Calculated properties

With r²SCAN molecular dynamics, we obtain for one impact of a neutral 25 eV Ar atom on H-Si(110) with one Si-H bond on each topmost Si atom (normal incidence at 0 K, aimed 0.1 Å off the highest Si, the path missing an H 1.2 Å above the top by 0.91 Å and a top-level Si by 0.10 Å, z measured downward from the host's highest atom, negative above it) (remark: one trajectory, not a mean) a total kinetic energy of the slab atoms after 1.2 fs of 0.00 eV, a total kinetic energy of the slab atoms after 7.1 fs of 0.01 eV, a total kinetic energy of the slab atoms after 13.1 fs of 0.17 eV, a total kinetic energy of the slab atoms after 19.7 fs of 1.27 eV, a total kinetic energy of the slab atoms after 26.9 fs of 2.80 eV and a total kinetic energy of the slab atoms after 28.4 fs of 4.56 eV.